Computed values

At the PBE+D3(BJ) level, a 2D slab of SnZrS$_{2}$Se$_{2}$ (#6) (1 layer thick) shows a ΔE$_{f}$ of -0.83 eV/atom.
According to DFT (LDA), Sn substituting for Sb (Sn$_\text{Sb}$) (site 1 of 2) in GeBi$_{2}$Sb$_{2}$Te$_{7}$ (#156) (1 in every 6 substituted) (remark: doubtful: it includes the strain energy of another functional's geometry) has a ΔE$_{sub}$ of -0.10 eV.
At the SevenNet-l3i5 (machine-learned potential) level, Zn substituting for Al (next to 3 As and 1 P) in GaAl2P2As (P3m1) (1 in 8) shows a ΔE$_{sub}$ of 0.72 eV.
At the DFT-PBE level, the (1 0 0) face of In$_{2}$AsSb (#31) (film 6.8 angstroms in thickness) shows an EA of 4.31 eV.
According to GLLB-SC, spinel Hf$_{3}$N$_{4}$ has a m$_{h}$* (harmonic average over directions) of 0.704 mₑ.
At the AM05 level, the (1 1 0) face of body-centered cubic Au (film 11.7 angstroms in thickness) shows an electron work function of 5.24 eV. Measurements on Au (fcc, Fm-3m) find a work function of 5.2 eV (single crystal, (110) face).
According to DFT-PBE, Co2NiSi6 (P-3m1) has a ΔE$_{f}$ of -0.45 eV/atom.
At the DFT-PBE level, B$_{3}$N$_{2}$As (#12) shows a N(E) within ~0.4 eV of E$_{F}$ of 0.114 states/eV per atom.
According to DFT-PBE, the (11$\bar{2}$0) face of MgBaC$_{2}$O$_{6}$ (#166) (film 7.6 angstroms in thickness) has an ionization energy of 6.37 eV.
At the DFT-PBEsol level, Sb substituting for Cd (Sb$_\text{Cd}$) in Zn$_{3}$CdS$_{4}$ (#215) (1 in every 4 substituted) shows a cell parameter a of 5.514 Å, a mean dopant–neighbour distance over the 4 closest atoms of 2.682 Å and a ΔV$_{atom}$/V$_{atom}$ of 2.059 %.
At the rev-vdW-DF2 level, the (001) surface of rock-salt ZrN (Fm-3m) (9.1 Å film) (remark: doubtful: it includes the strain energy of another functional's geometry) shows a surface energy per unit area of 1.76 J/m².
According to vdW-DF-C09, a neutral Zn monovacancy (V$_\text{Zn}$) (site 1 of 3) in ZnTe (#186) (36-atom simulation cell, Te-rich chemical potentials) (remark: doubtful: it includes the strain energy of another functional's geometry) has a defect formation energy of 1.16 eV.
At the DFT (LDA) level, Al$_{2}$GaAs$_{3}$ (#71) shows a N(E) within ~0.4 eV of E$_{F}$ of 0.426 states/eV per atom, a Hill-averaged shear modulus G$_{H}$ of 29.01 GPa, a Young's modulus (Voigt–Reuss–Hill average) of 78.47 GPa and a Voigt-Reuss-Hill Poisson ratio ν$_{VRH}$ of 0.352.
According to DFT-PBE, a neutral Te monovacancy (V$_\text{Te}$) (6-fold site) in a sheet of Sb$_{2}$Te$_{3}$ (35 atoms per supercell) has an electron work function of 4.35 eV.
At the DFT-PBE level, a neutral Cd monovacancy (V$_\text{Cd}$) in Zn$_{3}$CdO$_{4}$ (#156) (32 atoms per supercell) shows an average outward displacement of the defect's nearest neighbors of 0.072 Å and a maximum atomic displacement in the host lattice of 0.222 Å.
According to SCAN, InY$_{3}$PN$_{3}$ (#123) (remark: doubtful: it includes the strain energy of another functional's geometry) has a ΔE$_{f}$ of -1.18 eV/atom.
According to DFT (r2SCAN), ZrHfN$_{2}$ (#123) (+1% biaxial strain in the (001) plane) has a N(E) within ~0.4 eV of E$_{F}$ of 0.298 states/eV per atom.
At the HSE06@PBE level, Al2PAs (R3m) shows a calculated energy gap of 2.10 eV.
At the DFT (LDA) level, F substituting for O (F$_\text{O}$) (site 4 of 4) in TaScO$_{4}$ (#7) (with 12.5% fluorine) shows a cell parameter a of 4.993 Å, a b-axis length of 5.027 Å, a c-axis lattice parameter of 5.163 Å, a mean dopant–neighbour distance over the 3 closest atoms of 2.141 Å and a ΔV$_{atom}$/V$_{atom}$ of 1.845 %.
At the AM05 level, a film, in (10$\bar{1}$1) orientation, of TiO (film thickness ~7 Å) shows an electron work function of 3.47 eV.
At the DFT-PBEsol level, the (0 0 1) face of AlLiO$_{2}$ (#92) (film 6.3 angstroms in thickness) shows a calculated energy gap of 3.86 eV.
At the rev-vdW-DF2 level, a neutral Ti-on-Nb antisite in Ti2TaNbC4 (R3m) (32-atom cell, from the pure elements) (remark: doubtful: it includes the strain energy of another functional's geometry) shows a defect formation energy of -0.78 eV.
At the hybrid DFT (HSE06) level, the (11$\bar{2}$0) face of GaScN$_{2}$ (#156) (film 6.7 angstroms in thickness) shows a calculated energy gap of 2.99 eV.
According to DFT-PBE, the (010) surface of Bi4PO4Cl (C2/m) (5.8 Å film) has a ⟨d$_{NN}$⟩ of 2.316 Å, a distance between the top and bottom atomic planes of the slab of 4.093 Å and a shortest nearest-neighbor distance of 2.126 Å.